First-principles data

At the HSE06 hybrid DFT level, Si-site Sr in beta-silicon nitride (P6₃/m, No. 176) (remark: this charge state isn't settled) shows a shortest Sr–N bond length, q = 0 of 2.34 Å and a distance of the Sr atom from the lattice site, charge 0 of 2.32 Å.